[r2SCAN meta-GGA] O-site N dopant in amorphous InGaZnO (In/Ga/Zn = 1/2/1), fourfold oxygen site, bonds before substitution 1.84 and 1.93 Å to Ga, 2.10 Å to In and 2.30 Å to Zn, εF at the CBM, ½N2 and ½O2 as references (remark: a learned potential made the glass; not checked against measurements, and a related check on crystals missed; one site in one model): E^f (q = +1) = 5.10 eV, E^f (q = -1) = 3.32 eV
[rev-vdW-DF2] Mo(HBr)NBr on β-Mo2N(001) with both Mo and N atoms in the terminating layer (remark: this method missed its lab check; some starts fell apart, so it may be short-lived): energy of formation from Mo(s), HBr(g), NH3(g) and H2(g) = -1.73 eV
[r2SCAN+rVV10//rev-vdW-DF2] CH2CCHC(CH2)O_ads on molybdenum (111) (remark: the same calculation in rev-vdW-DF2 missed its lab check): formation energy relative to CH4(g), H2O(g) and H2(g) = 3.52 eV
[optB88-vdW//rev-vdW-DF2] SiN(C(CH3)(NCH3))(CH3)* on CoSi2(111) (Si-terminated) (remark: the same calculation in rev-vdW-DF2 missed its lab check): reaction energy of formation from gaseous CH4, NH3, SiH4 and H2 = 2.38 eV
[optB88-vdW//rev-vdW-DF2] CH2CH_ads on tungsten (110) (remark: the same calculation in rev-vdW-DF2 missed its lab check): formation energy (reference species: CH4(g), H2(g)) = 0.69 eV
[r2SCAN+rVV10//rev-vdW-DF2] CHF2_ads on iridium (211) (remark: the same calculation in rev-vdW-DF2 missed its lab check): formation energy relative to HF(g), CH4(g) and H2(g) = 1.26 eV
[RPBE//rev-vdW-DF2] Ta(NH2)(HF)F2 adsorbed on N-terminated ε-TaN(10-11) (remark: the same calculation in rev-vdW-DF2 missed its lab check; some starts fell apart, so it may be short-lived): energy of formation from Ta(s), HF(g), NH3(g) and H2(g) = -3.86 eV
[HSE06 (relaxed in HSE06)] N on O's site in amorphous In-Ga-Zn oxide (In:Ga:Zn = 1:1:2), at an O site originally bonded to Zn at 1.98 Å, In at 2.11 Å, Zn at 2.13 Å, In at 2.21 Å, Fermi level at the conduction band minimum, against ½N2 and ½O2 (remark: a learned potential made the glass; not checked against measurements, and a related check on crystals missed; one site in one model): E^f (q = +1) = 5.47 eV, E^f (q = -1) = 3.66 eV
[optB88-vdW//rev-vdW-DF2] CCHCH2CHCCH2CH2CHO adsorbed on Ru(0001) (remark: the same calculation in rev-vdW-DF2 missed its lab check): formation energy relative to CH4(g), H2O(g) and H2(g) = 6.69 eV
[HISS] H interstitial near the amorphous Al2O3/amorphous InGa3Zn2O8 interface, z = 0.9 Å into a-InGa3Zn2O8 (z = 0 at interface 1), nearest bonded atoms 1 O at q = +1, 1 Ga and 1 Zn at q = -1, εF = ε_VBM of a-InGa3Zn2O8, μ set by molecular H2 (remark: one site in one model; its depth differs with its charge; not checked against measurements): defect formation energy E_f for q = -1 = 4.55 eV
[r2SCAN meta-GGA] V_O close to the interface in SiO2/Si(001) model 2, depth 0.2 Å from interface 1 into amorphous SiO2, site bonded to 2 Si, EF at VBM(Si), relative to gas-phase O2 molecules (remark: one site in one model; not checked against measurements): defect formation energy E_f for q = +1 = 7.57 eV, defect formation energy E_f for q = 0 = 5.31 eV
[rev-vdW-DF2] CH2CHCHCH2O_ads on rhodium (111) (remark: this method missed its lab check): formation energy relative to CH4(g), H2O(g) and H2(g) = 3.26 eV
[RPBE//rev-vdW-DF2] HCO adsorbate on the aluminum-terminated (001) face of θ-CuAl2 (remark: the same calculation in rev-vdW-DF2 missed its lab check): formation energy relative to CH4(g), H2O(g) and H2(g) = 1.11 eV
[HISS] substitutional F on the O site in amorphous In-Ga-O (In:Ga = 3:1), O site originally coordinated by Ga (1.95 Å) and three In (2.14, 2.26, 2.45 Å), EF at the CBM, referenced to ½F2 and ½O2 (remark: a learned potential made the glass; not checked against measurements; one site in one model; includes a lasting rearrangement of the glass): E^f (q = -1) = 2.15 eV
[rev-vdW-DF2] CH3CH2CH on the mixed aluminum/scandium-terminated Al3Sc (111) surface (remark: this method missed its lab check): formation energy (reference species: CH4(g), H2(g)) = 1.55 eV
[HSE06 (relaxed in HSE06)] interstitial F in amorphous In-Ga-Zn oxide (In:Ga:Zn = 2:2:1), at a site where it rests at charge -1 as a fluoride ion, with F bonded to In at 2.18 Å, Ga at 2.22 Å, In at 2.46 Å, Fermi level at the conduction band minimum, against ½F2 (remark: a learned potential made the glass; not checked against measurements; one site in one model): E^f (q = -1) = -3.24 eV